Simulation summary

Q: What does HSE give for BaCdO2 (space group Cmcm)?
A: The calculated least direct gap is 2.66 eV.